Computed values

BiTl₄ [P3̄m1] by HISS => calculated energy band gap 0.0 eV